We ran HSEsol+SOC on Hf2RhZr (P4/mmm, No. 123) (+1.6% [110] uniaxial strain, lateral dimensions fixed) and found that its calculated energy band gap is 0.00 eV.
When AlAu4Ca2GaMg2 (C222, No. 21) is calculated with HSEsol, the density of electronic states g(E) within roughly 0.4 eV on either side of the Fermi level is 0.379 states/eV per atom and the ΔE_mix vs. I-4m2 CaMgAu2Al and I-4m2 CaMgAu2Ga is -0.467 meV atom⁻¹.
We ran MACE-MPA-0 (machine-learned potential) on Hf2Mo3Nb6Zr (Cmmm, No. 65) and found that its Voigt–Reuss–Hill shear modulus is 31.87 GPa, its Young's modulus (Voigt–Reuss–Hill average) is 89.95 GPa, its highest zone-center phonon frequency of the computed cell is 201.8 cm-1, its ΔE_mix vs. P4/mmm HfNb2Mo and P4/mmm ZrNb2Mo is 0.565 meV atom⁻¹, its Hill-averaged Poisson ratio is 0.411 and its longitudinal sound speed in the polycrystalline material is 4.660 km/s.
When AsMgPSi (I212121, No. 24) is calculated with r2SCAN, the average volume per atom is 22.0 Å3/atom.
When Ag4SnBi (F-43m) is calculated with rev-vdW-DF2, the formation energy from the elements is 0.04 eV/atom.
We ran r2SCAN on Ba2NaSr (F-43m, No. 216) (lattice fixed to that of Ba2SrCa) and found that its EPC constant λ is 0.974 and its mean free path le of conduction electrons at 300 K is 2.431 nm.
When GeMo2N (P63/mmc, No. 194) is calculated with r2SCAN, the volumetric mass density is 9.089 g cm⁻³, the ⟨dNN⟩ is 2.290 angstrom, the unit-cell parameter a is 2.933 angstrom, the length of lattice vector c is 13.66 angstrom and the mean bond length between the Mo site and its 3 nearest neighbours is 2.161 angstrom.
We ran r2SCAN+D3(BJ) on Ag3Br4Cu (P-43m, No. 215) (remark: doubtful: it includes the strain energy of another functional's geometry) and found that its ΔE_mix vs. F-43m CuBr and F-43m AgBr is 2.440 meV atom⁻¹.